First-principles data

Calculations on a short-circuited Rh(001)/PbZr0.5Ti0.5O3(001)/Rh(001) capacitor with a tetragonal P4mm film (16 cation planes thick, ending in (Zr,Ti)O2 below and PbO above, ordered alloy, fcc Rh strained to fit the film, single domain, polarized toward the top interface) with PBEsol on r²SCAN+rVV10 geometries (remark: the same calculation in HSE06 missed its lab check; the electrode is strained by up to 6.0%) yield an electron barrier (interface that the polarization points away from) of 1.25 eV, an electron barrier (interface that the polarization points toward) of 1.03 eV, a hole barrier (interface that the polarization points away from) of 1.15 eV and a hole barrier (interface that the polarization points toward) of 1.36 eV. Calculations on a substitutional lithium atom in diamond (C) (charge -1, spin 1, about Cs symmetry, nucleus: C with 4 C at 1.53 to 1.55 Å, 2.38 Å from the atom with the most spin, mean of 4 alike) with HSE06 yield a principal ¹³C hyperfine value (smallest in size) of 11.7 MHz, a principal ¹³C hyperfine value (middle in size) of 11.8 MHz, a principal ¹³C hyperfine value (largest in size) of 18.9 MHz and a core-polarization part of the isotropic ¹³C hyperfine coupling of -2.26 MHz. With HSE06 on r²SCAN geometries, we obtain for Y_i in a-Si:H ([H] = 10 at.%) (charge q = +1, average of all cells) (remark: not checked against measurements; a learned potential made the glass; a saddle is unconfirmed; the glass settles at the lowest site, which raises the barrier) a barrier to migrate 10 Å from its lowest site of 2.22 eV. Calculations on the reaction CNH* → CN* + H* on Al-terminated D023-ZrAl3(110) with rev-vdW-DF2 (remark: not checked against measurements) yield a reaction energy (each species adsorbed separately) of -0.28 eV. With r²SCAN ΔSCF on r²SCAN+rVV10 geometries, we obtain for a Si atom (bonded to 4 F, and to N of the surface) of intact adsorbed SiF4 on Si(100)-(2×1) slab with one NH2 at the same end of every dimer in a row and one H at the opposite end (adsorption density 0.85 nm⁻²) (remark: its lab check passed, but had no case like this) a core-level Si 2p3/2 binding energy (from the vacuum level of the adsorbate-free surface, calibrated to one measured line) of 108.26 eV, a core-level Si 2p3/2 binding-energy shift (relative to the substrate's own line) of 5.02 eV, an initial-state part of the Si 2p3/2 shift (relative to the substrate's own line) of 2.42 eV and a final-state (screening) part of the Si 2p3/2 shift (relative to the substrate's own line) of 2.60 eV. With PBEsol + transition-state theory with r²SCAN vibrations, we obtain for a silicon interstitial in WSi2 in I4/mmm (remark: the same calculation in r2SCAN missed its lab check on diffusion in compounds) a log10 of the defect's own diffusion coefficient in cm²/s at 300 °C (along c) of -21.7. Calculations on Cp-covered Al-terminated Ni2Al3(10-11) (simulation cell of 1.93 nm² in the surface plane) with optB88-vdW//rev-vdW-DF2 (remark: not checked against measurements) yield a mean formation energy per adsorbate (0.5 per nm², against CH4(g) and H2(g)) of 4.24 eV, a mean formation energy per adsorbate (1.0 per nm², against CH4(g) and H2(g)) of 4.32 eV, a mean formation energy per adsorbate (1.6 per nm², against CH4(g) and H2(g)) of 4.38 eV, a mean formation energy per adsorbate (2.1 per nm², against CH4(g) and H2(g)) of 4.43 eV, a mean formation energy per adsorbate (2.6 per nm², against CH4(g) and H2(g)) of 4.56 eV and a mean formation energy per adsorbate (3.1 per nm², against CH4(g) and H2(g)) of 4.66 eV. With r²SCAN, we obtain for an O atom (bonded to 1 In and 3 Ga; 3.94 Å from the defect) at interstitial H (charge -1; as a hydroxyl; nearest metals Ga at 2.3 Å, In at 2.7 Å, In at 2.8 Å, In at 3.1 Å and Ga at 3.2 Å) in amorphous In-Ga-Zn-O (In:Ga:Zn = 2:3:1) (remark: such values missed their lab check; a learned potential made the glass; it may ionize in a larger cell; metals trap two of the electrons, and in HSE06 such forms are almost never as stable as charge +1) a quadrupole coupling C_Q of ¹⁷O of 2.88 MHz and a field-gradient asymmetry η of 0.82. With r²SCAN, we obtain for substitutional Cl on the O site in amorphous In-Ga-O (In:Ga = 1:5) (Ga–O bond distances of 1.87, 1.91 and 1.92 Å at this oxygen site before the defect is introduced) (remark: a learned potential made the glass; not checked against measurements; one site in one model; includes a lasting rearrangement of the glass) a Fermi level, counted upwards from the conduction band minimum, at which the ion takes two electrons and parts into a neutral O vacancy and a distant ion (charge +1) of 0.50 eV. With harmonic transition-state theory on rev-vdW-DF2, we obtain for the reaction HCl* + O* → OH* + Cl* on Mo/N-terminated β-Mo2N(001) (remark: this method missed its lab check on barriers; no saddle, as the path falls straight to the products) a log10 of the forward rate constant in s⁻¹ (200 °C, per site at unit coverages) of 11.1, a log10 of the forward rate constant in s⁻¹ (300 °C, per site at unit coverages) of 11.2, a log10 of the forward rate constant in s⁻¹ (400 °C, per site at unit coverages) of 11.2 and a log10 of the backward rate constant in s⁻¹ (300 °C, per site at unit coverages) of -1.0. With r²SCAN, we obtain for indium interstitial migration in Mo3Si in Pm-3n a Bader charge of In (at the transition state) of -0.31 e, a magnetic moment of In (at the transition state) of 0 μB, a relaxation volume (at the transition state) of 31.0 Å³, a shortest In-Si distance (at the transition state) of 2.25 Å and a shortest In-Mo distance (at the transition state) of 2.44 Å. Calculations on aluminum-site cadmium in AlN (charge 0, spin 1/2, about C3v symmetry, nucleus: N with 4 Al at 1.89 Å, 2.87 Å from the atom with the most spin, mean of 3 alike) with r²SCAN on HSE06 geometries (remark: in a test radical the isotropic part was over 25% off the all-electron value) yield an isotropic ¹⁴N hyperfine coupling a of 3.64 MHz and an axial ¹⁴N hyperfine coupling b (A∥ = a + 2b) of 2.61 MHz. Calculations on a single Ag adatom on bare RuAl(110) with rev-vdW-DF2 (remark: the same calculation in r2SCAN+rVV10 missed its lab check on metal adatoms) yield an adsorption energy from the free atom (negative if bound) of -2.557 eV. With r²SCAN, we obtain for yttrium and niobium co-doped o-HfO2 (Pbcn), dopant contents 6.25% Y and 6.25% Nb of cation sites (-2% biaxial strain relative to the polar phase's (001) plane, lowest-energy orientation for this phase, one Hf28Y2Nb2O64 SQS cell) (remark: not checked against measurements) a computed band gap (counting any defect levels) of 4.1 eV. Calculations on HfN in Fm-3m (in shear on (111) along [11-2], other stresses relaxed) with GGA-PBEsol (remark: not checked against measurements; in r2SCAN an instability sets in before the peak) yield an engineering shear strain at the peak stress of 42 %. Calculations on an O atom (bonded to 2 Ga and 1 Zn; to 3 Ga without the defect; 2.54 Å from the defect) at interstitial H (charge +1; as a hydroxyl; nearest metals Ga at 2.4 Å, Zn at 2.5 Å, Zn at 2.6 Å, Ga at 2.7 Å and Ga at 3.0 Å) in amorphous oxide of Ga and Zn in the atomic ratio 2:1 with r²SCAN (remark: not checked against measurements; a learned potential made the glass; includes a lasting rearrangement of the glass; without the cell's charged background, about 0.2 eV higher per unit of positive charge; with the core hole its sign may differ) yield an initial-state O 1s binding-energy shift (relative to its element's mean in the defect-free film) of -0.90 eV and an initial-state O 1s binding-energy shift (relative to the same atom without the defect) of -1.11 eV. Calculations on the O atom (of those within 4 Å) whose 1s level changes most at interstitial H (charge -1) in amorphous In-Ga-Zn-O (In:Ga:Zn = 3:1:1) with LAK ΔSCF on r²SCAN geometries (remark: not checked against measurements; a learned potential made the glass; without the cell's charged background, about 0.2 eV higher per unit of positive charge; some sites aren't minima in HSE06; some sites include a lasting rearrangement of the glass; most sites probably have a lower form) yield a core-level O 1s binding-energy shift (relative to its element's mean in the defect-free film, mean over the 5 sites where it's bonded to 4 In) of -0.61 eV, a core-level O 1s binding-energy shift (relative to its element's mean in the defect-free film, mean over the 3 sites where it's bonded to 1 In and 2 Ga) of 0.01 eV and a core-level O 1s binding-energy shift (relative to its element's mean in the defect-free film, mean over the 3 sites where it's bonded to 1 In, 1 Ga and 1 Zn) of -0.34 eV. Calculations on an O atom (bonded to 3 Ga; 3.45 Å from the defect) at an O vacancy holding one H (charge -1; as H on metal; the missing O was bonded to 2 Ga and 1 Zn; nearest metals Ga at 1.4 Å, Ga at 1.8 Å, Zn at 2.8 Å, Ga at 3.2 Å and Ga at 3.3 Å) in amorphous oxide of Ga and Zn in the atomic ratio 5:1 with r²SCAN (remark: not checked against measurements; a learned potential made the glass; metals trap two of the electrons; without the cell's charged background, about 0.2 eV higher per unit of positive charge; with the core hole its sign may differ) yield an initial-state O 1s binding-energy shift (relative to its element's mean in the defect-free film) of -0.19 eV and an initial-state O 1s binding-energy shift (relative to the same atom without the defect) of -0.07 eV. Calculations on the band of the N-H stretch of hydrogen-bonded NH bonded to Ga and Hf (one mode per cell) at the reacting site after the step N-H* + HfCl4 → N-HfCl3* + HCl on GaN(10-10), with one NH2 on each top Ga and one H on each top N (1.0 nm² cell) with rev-vdW-DF2 (remark: not checked against measurements; the product may have lower forms) yield an infrared intensity (per cell, field normal to the surface) of 13 km/mol. With r²SCAN+rVV10, we obtain for partially Cl-substituted Ge(100)-(2×1):H (one H per dimer atom, 3.1 H nm⁻² exchanged for Cl) (lateral cell area of 1.28 nm²) a mean Bader charge (added Cl bonded to 1 Ge) of -0.55 e and a mean Cl-Ge bond length (added Cl bonded to 1 Ge) of 2.177 Å. Calculations on gaseous TeH(OSiMe3) (name: hydrido(trimethylsiloxo)tellurium) with G0W0@ωB97X-D3(BJ)//ωB97X-D3(BJ) (remark: not checked against measurements) yield a binding energy of occupied level 8 (counted from the highest, with levels of like energy grouped) of 14.1 eV, a binding energy of occupied level 9 (counted from the highest, with levels of like energy grouped) of 14.5 eV, a binding energy of occupied level 10 (counted from the highest, with levels of like energy grouped) of 14.7 eV, a binding energy of occupied level 11 (counted from the highest, with levels of like energy grouped) of 16.1 eV, a binding energy of occupied level 12 (counted from the highest, with levels of like energy grouped) of 20.1 eV and a binding energy of occupied level 13 (counted from the highest, with levels of like energy grouped) of 22.1 eV. With HSE06-D3(BJ) on r²SCAN+rVV10 geometries, we obtain for a bilayer of WSiGeN4 (N-Ge-N-W-N-Si-N from the bottom) on WSiGeN4 (N-Si-N-W-N-Ge-N from the bottom) in AbBcBbA BcCaCcB stacking (site order: bottom to top, uppercase = anion) (remark: not checked against measurements) an electrostatic potential step (vacuum above minus below) of 92.1 mV. With r²SCAN+rVV10, we obtain for Sc-doped rocksalt Zn0.67Mg0.33O with Sc on 12.5% of cation sites and charge-compensating cation vacancies on 6.25% (zero external stress, random alloy modelled by one Zn23Mg16Sc6O48 SQS) an effective coordination number of O of 5.4 and a mean bond length of O of 2.107 Å. With HSE06, we obtain for oxygen interstitial close to the amorphous HfO2/amorphous In2O3 interface (layer: amorphous In2O3, distance from interface 2: 2.3 Å, bonded atoms: 1 In + 1 O (charge +2), 3 In (charge -2)) (remark: one site in one model) a net spin moment (charge state 0) of 0.00 μB, a length of the O atom's shortest bond, to O (charge state 0) of 1.462 Å and an intrinsic atomic orbital (IAO) charge of the O atom (charge state 0) of -0.45 e. With HSE06-D3(BJ)//r²SCAN+rVV10, we obtain for the etch step (*N)(*O)2Si(OH) + H2O(g) → (*O)2Si(OH)2 + *NH (H2O breaking the Si-N back bond, with a neighbouring group of the surface as the proton's relay) on amorphous Si2N2O with 1.7 NH2, 3.4 OH and 3.4 NH per nm² (at the Si that starts bonded to O at 1.62, O at 1.63, O at 1.63 and N at 1.71 Å, whose 1.71 Å bond breaks, 1.18 nm² cell) (remark: one patch of a glass that a learned potential made; one site of one small amorphous model; the surface is metastable, as it has a lower form) a computed gap of the thin slab with its surface states (before the step) of 5.24 eV, a highest occupied level of the slab (before the step, relative to vacuum) of -6.43 eV and a lowest unoccupied level of the slab (before the step, relative to vacuum) of -1.19 eV. Calculations on the gallium vacancy adjacent to gallium-site silicon in GaAs (charge -1, spin 1/2, about C1 symmetry, nucleus: As with 3 Ga at 2.45 Å, with the most spin) with r²SCAN on HSE06 geometries (remark: the isotropic part lacks core polarization; in a test radical the isotropic part was over 25% off the all-electron value) yield an isotropic ⁷⁵As hyperfine coupling a of 378 MHz and an axial ⁷⁵As hyperfine coupling b (A∥ = a + 2b) of 131 MHz. With r²SCAN+rVV10, we obtain for an MFM capacitor at V = 0 (film: Pca21 Hf0.5Zr0.5O2 (111), both electrodes: Ru (0001)) (6 cation planes thick, ordered alloy, hcp Ru strained to fit the film, abrupt single-domain model, polarization counted from cubic fluorite, with Mo in place of the metal of the electrode's first plane at its top interface, polarized toward the top interface, planes counted from the interface that the polarization points away from) (remark: not checked against measurements) a mean cation Bader charge in cation plane 1 of 2.56 e, a mean cation Bader charge in cation plane 2 of 2.67 e, a mean cation Bader charge in cation plane 3 of 2.67 e, a mean cation Bader charge in cation plane 4 of 2.67 e, a mean cation Bader charge in cation plane 5 of 2.67 e and a mean cation Bader charge in cation plane 6 of 2.39 e. Calculations on a free-standing (100) film of 6 cation layers cut from polar orthorhombic (Pca21) HfO2 (polar axis c, 1×2 cell, bare, doped with 1 Zr for Hf per 51 Å² cell, dopants in the second cation layer) with one-shot HSE06 on r²SCAN+rVV10 orbitals and geometries (remark: the same calculation in r2SCAN+rVV10 missed its lab check) yield a segregation energy from the film's middle (negative if favorable) of -0.008 eV per Zr. With r²SCAN+rVV10 with HSE06 band edges, we obtain for Cr on Bi's site in rhombohedral Bi2Se3 in R-3m (remark: a further charge may be stable; this method missed its lab check) an only stable charge of 0.00 e. With ωB97M-V/SMD//B3LYP-D4, we obtain for Si–N bond rupture upon H3PO4 attack on the silicon nitride model compound SiF3-NHSiH3 in aqueous media (associative pathway, 3 additional explicit waters, etchant concentration 1 mol/L) (remark: this method missed its lab check) a Gibbs energy of the first intermediate relative to the separated reactants (adduct, 25 °C) of 11.0 kJ/mol. Calculations on an O atom (bonded to 2 Al at 1.69 Å with an angle of 123°; 2.5 Å into the amorphous Al2O3 from the interface) in a stack of Al2O3/GaSb(001) stack (Ga-terminated substrate) with r²SCAN ΔSCF on HSE06 geometries (remark: atoms' shifts narrowly missed their lab check; one small model of the interface) yield a core-level O 1s binding-energy shift (relative to the mean line inside the amorphous Al2O3) of -2.00 eV. With r²SCAN, we obtain for interstitial O near the interface of amorphous Al2O3 on bixbyite In2O3(001) (0.0 Å into the amorphous Al2O3 from interface 2, bonded to 2 Al + 1 O at charge +2, bonded to 4 In at charge -2) (remark: one site in one model; a metastable level in HSE06; the glass itself may hold the carrier; the defect moves or rebonds away from this site; its depth differs with its charge; the same calculation in HSE06 missed its lab check) a transition level above valence band of bixbyite In2O3 (-1/-2) of 1.47 eV.